Calculated properties

With r²SCAN, we obtain for Sr2Al2Si2PN5 in P1 a minimum optical phonon frequency ω_min at the Γ point (imaginary modes negative) of 97.27 1/cm, an ε∞ (isotropic average) of 5.318 and a direction-averaged n(0) of 2.306.
With WC, we obtain for rock-salt MgSe (at 3 GPa) a volume per atom of 19.5 Å3/atom.